Simulation summary

[DFT (r2SCAN)] CsNpO₆Os [Imma, no. 74]: minimum osmium–oxygen bond distance d_min = 1.88 Å, minimum neptunium–oxygen bond distance d_min = 2.05 Å, minimum cesium–oxygen bond distance d_min = 3.31 Å
[DFT (r2SCAN)] Al₃Mn₃V₂ [Immm, no. 71]: minimum vanadium–manganese bond distance d_min = 2.55 Å, minimum manganese–aluminum bond distance d_min = 2.62 Å
[r²SCAN+rVV10] Cl₆HgRbSc [P3̄1c, no. 163]: minimum scandium–chlorine bond distance d_min = 2.50 Å, minimum mercury–chlorine bond distance d_min = 2.67 Å, minimum rubidium–chlorine bond distance d_min = 3.23 Å
[r²SCAN+rVV10] BrClCuO₂Pb₂ [Cm, no. 8]: minimum copper–oxygen bond distance d_min = 1.88 Å, minimum lead–oxygen bond distance d_min = 2.33 Å, minimum copper–chlorine bond distance d_min = 2.61 Å, minimum copper–bromine bond distance d_min = 2.77 Å
[DFT (r2SCAN)] Zn2TiO4 [C2/m]: minimum zinc–oxygen bond distance d_min = 1.88 Å, minimum titanium–oxygen bond distance d_min = 1.96 Å
[DFT (r2SCAN)] BiP2O7 [P21/c]: minimum phosphorus–oxygen bond distance d_min = 1.52 Å, minimum bismuth–oxygen bond distance d_min = 2.21 Å
[DFT (r2SCAN)] ZnInF4 [P1]: minimum zinc–fluorine bond distance d_min = 1.90 Å, minimum indium–fluorine bond distance d_min = 2.10 Å
[DFT (r2SCAN)] As₂GeLi₂ [P2₁/c, no. 14]: minimum germanium–arsenic bond distance d_min = 2.38 Å, minimum lithium–arsenic bond distance d_min = 2.55 Å
[DFT (r2SCAN)] Mn₃S₂Se₂ [P1̄, no. 2]: minimum manganese–sulfur bond distance d_min = 2.35 Å, minimum manganese–selenium bond distance d_min = 2.52 Å
[r²SCAN+rVV10] C9H12N2O7S [P-1]: minimum hydrogen–oxygen bond distance d_min = 0.99 Å, minimum hydrogen–nitrogen bond distance d_min = 1.01 Å, minimum carbon–hydrogen bond distance d_min = 1.08 Å, minimum carbon–oxygen bond distance d_min = 1.23 Å, nearest-neighbour spacing d(C–C) = 1.38 Å, minimum oxygen–sulfur bond distance d_min = 1.46 Å
[r²SCAN+rVV10] DySe₆Tl₃Tm₂ [C2/m, no. 12]: minimum thulium–selenium bond distance d_min = 2.82 Å, minimum dysprosium–selenium bond distance d_min = 2.85 Å, minimum thallium–selenium bond distance d_min = 3.27 Å
[r²SCAN+U+rVV10] Br₆Ge₂V [C2/m, no. 12]: minimum vanadium–bromine bond distance d_min = 2.65 Å, minimum germanium–bromine bond distance d_min = 2.74 Å
[r²SCAN+rVV10] S₂SnSr [Pmc2₁, no. 26]: minimum tin–sulfur bond distance d_min = 2.49 Å, minimum strontium–sulfur bond distance d_min = 3.00 Å
[r²SCAN+U] CdCo₂F₈Zn [Cmmm, no. 65]: minimum cobalt–fluorine bond distance d_min = 2.02 Å, minimum zinc–fluorine bond distance d_min = 2.03 Å, minimum cadmium–fluorine bond distance d_min = 2.18 Å
[DFT (r2SCAN)] HfNi₂Ti₂ [P4/mbm, no. 127]: nearest-neighbour spacing d(Ni–Ni) = 2.52 Å, minimum titanium–nickel bond distance d_min = 2.56 Å, minimum hafnium–nickel bond distance d_min = 2.79 Å
[r²SCAN+rVV10] PuRb₂S₆Tb₂ [C2/m, no. 12]: minimum plutonium–sulfur bond distance d_min = 2.69 Å, minimum terbium–sulfur bond distance d_min = 2.75 Å, minimum rubidium–sulfur bond distance d_min = 3.33 Å